Simulation summary

YAg$_5$ (C2/m) by HISS+SOC => theoretical bandgap 0.00 eV
Mg6SSe4Te (P3m1) by LDA => theoretical bandgap 1.52 eV
NaCu2VS4 (P-42m) by HSE06 => theoretical bandgap 1.98 eV
RbCuGaF$_6$ (P312) by PBEsol+DMFT => theoretical bandgap 5.72 eV
Fe7Pt2Co5 (P4/mmm), at 12 GPa by PBEsol => theoretical bandgap 0.00 eV
Mg$_3$Y$_2$Co$_2$ (Cmmm), +1.2% shear strain between [100] and [010] by LDA => theoretical bandgap 0.00 eV
Mg$_2$AgO$_6$Cl (R3) by HSE06 => theoretical bandgap 0.00 eV
Mg$_2$AlSbN$_4$ (Pmn2$_1$), +0.75% uniaxial strain along [001] by HSE06 => theoretical bandgap 3.11 eV
CBr4 (I-42m) by HISS+SOC => theoretical bandgap 4.84 eV
ZnWS$_4$ (C2/c) by HSE06 => theoretical bandgap 0.47 eV
Cu2NiSn3 (Cmmm) by HSE06 => theoretical bandgap 0.00 eV
BP (P63/mmc), -1.5% biaxial strain in the (0001) plane by HSE06 => theoretical bandgap 1.11 eV [expt.: unstrained BP (F-43m): band gap 2.0 eV (298 K)]